HSE06 on r2SCAN+rVV10 geometries gives a 4-layer stack of BN in Ab Bc Ca Bc stacking (stacking listed bottom to top, anions in uppercase) (remark: not checked against measurements) a layer-projected weight of the conduction band minimum (CBM) on layer 1 from the bottom of 10 %, a layer-projected weight of the conduction band minimum (CBM) on layer 2 from the bottom of 29 %, a layer-projected weight of the conduction band minimum (CBM) on layer 3 from the bottom of 52 % and a layer-projected weight of the conduction band minimum (CBM) on layer 4 from the bottom of 10 %.
rev-vdW-DF2 with spin-orbit coupling predicts that 4L WS2 with the stacking sequence AbA-CaC-AcA-CaC (stacking listed bottom to top, anions in uppercase) (remark: not checked against measurements) has a layer-projected weight of the conduction band minimum (CBM) on layer 1 from the bottom of 15 %, a layer-projected weight of the conduction band minimum (CBM) on layer 2 from the bottom of 47 %, a layer-projected weight of the conduction band minimum (CBM) on layer 3 from the bottom of 21 % and a layer-projected weight of the conduction band minimum (CBM) on layer 4 from the bottom of 17 %.
HSE06 on r2SCAN+rVV10 geometries gives a 4-layer stack of H-MoTe2 in AbA BcB AbA BaB stacking (stacking listed bottom to top, anions in uppercase) (remark: not checked against measurements) a layer-projected weight of the conduction band minimum (CBM) on layer 1 from the bottom of 9 %, a layer-projected weight of the conduction band minimum (CBM) on layer 2 from the bottom of 22 %, a layer-projected weight of the conduction band minimum (CBM) on layer 3 from the bottom of 44 % and a layer-projected weight of the conduction band minimum (CBM) on layer 4 from the bottom of 24 %.
rev-vdW-DF2 with spin-orbit coupling predicts that a 4-layer stack of InSe in AbbA CaaC AbbA BccB stacking (sites lettered from the bottom, anions in capitals) (remark: not checked against measurements) has a layer-projected weight of the conduction band minimum (CBM) on layer 1 from the bottom of 23 %, a layer-projected weight of the conduction band minimum (CBM) on layer 2 from the bottom of 25 %, a layer-projected weight of the conduction band minimum (CBM) on layer 3 from the bottom of 27 % and a layer-projected weight of the conduction band minimum (CBM) on layer 4 from the bottom of 25 %.
HSE06 on r2SCAN+rVV10 geometries predicts that a van der Waals stack of 4 WSe2 monolayers in the order AbA, BcB, CaC, BcB (stacking listed bottom to top, anions in uppercase) (remark: not checked against measurements) has a layer-projected weight of the conduction band minimum (CBM) on layer 1 from the bottom of 24 %, a layer-projected weight of the conduction band minimum (CBM) on layer 2 from the bottom of 38 %, a layer-projected weight of the conduction band minimum (CBM) on layer 3 from the bottom of 26 % and a layer-projected weight of the conduction band minimum (CBM) on layer 4 from the bottom of 12 %.
rev-vdW-DF2 with spin-orbit coupling gives 4L-MoS2 with an AbA–BcB–CaC–AbA stacking sequence (stacking listed bottom to top, anions in uppercase) (remark: not checked against measurements) a layer-projected weight of the conduction band minimum (CBM) on layer 1 from the bottom of 34 %, a layer-projected weight of the conduction band minimum (CBM) on layer 2 from the bottom of 41 %, a layer-projected weight of the conduction band minimum (CBM) on layer 3 from the bottom of 20 % and a layer-projected weight of the conduction band minimum (CBM) on layer 4 from the bottom of 4 %.